First-principles data

We ran r2SCAN, of the electrons alone, at long wavelengths on Ca6ZrO8 [Fm-3m] and found that its refractive index is 1.850 and its birefringence is 0.000.
We ran r2SCAN, of the electrons alone on P2Se2S [P1] and found that its refractive index is 2.575 and its birefringence is 0.787.
We ran r2SCAN, of the electrons alone, at long wavelengths on AcScO3 [Pnma] and found that its refractive index is 2.124 and its birefringence is 0.023.
When PbCuScS3 [P21/m] is calculated with r2SCAN, of the electrons alone, at long wavelengths, the refractive index is 3.060 and the birefringence is 0.271.